DFT results

Within r²SCAN, Mo15Sr (space group R-3m, no. 166) (close pair) is found to have a shortest distance between the two Sr atoms of 2.710 Å.